{"formula": "(100)-oriented Cu6Ag surface", "sg": "Immm", "case": "thickness t = 6.6 Å", "xc": "HISS", "remark": "doubtful", "DOS within ~0.2 eV of EF [states/eV per atom]": 0.195}
{"formula": "W2Ga2Al7", "case": "(010) film, about 12 Å thick (on the ordered crystal's own axes), with Cd for the outermost Ga", "xc": "BEEF-vdW", "DOS within ~0.2 eV of EF [states/eV per atom]": 0.502}
{"formula": "Pt7SnSb2", "sg": "I4/mmm", "case": "(100) surface, 7.9 Å film", "xc": "r²SCAN", "DOS within ~0.2 eV of EF [states/eV per atom]": 0.476}
{"formula": "TmSb", "sg": "Fm-3m", "xc": "HSE", "DOS within ~0.2 eV of EF [states/eV per atom]": 1.329, "spin polarisation in the vicinity of the Fermi level [%]": -62.07, "maximum atom-resolved spin moment [μ_B]": 1.355}
{"formula": "Au8Ge", "sg": "I4/mmm", "xc": "HSE03", "remark": "doubtful", "DOS within ~0.2 eV of EF [states/eV per atom]": 0.251}
{"formula": "Hf5N4", "sg": "I4/m", "case": "(100) surface, 14.2 Å film", "xc": "GGA-PBEsol", "DOS within ~0.2 eV of EF [states/eV per atom]": 0.449}
{"formula": "(010)-oriented Au2NiLa surface", "sg": "Cmcm", "case": "thickness t = 14.6 Å", "xc": "HISS", "DOS within ~0.2 eV of EF [states/eV per atom]": 0.417}
{"formula": "TiMo", "sg": "Pmmn", "case": "(010) surface, 7.9 Å film", "xc": "WC", "DOS within ~0.2 eV of EF [states/eV per atom]": 1.113}